Calculated properties

crystal	symmetry	functional	remark	mean distance from the Mn site to its 4 nearest neighbours [Å]
alpha-MnNaO2	C2/m, #12	PBE	not the ground state	1.935
CdMgMn2O4	Pm, #6	PBEsol	-	2.034
GeMn3O4	Cm, #8	rev-vdW-DF2	-	2.103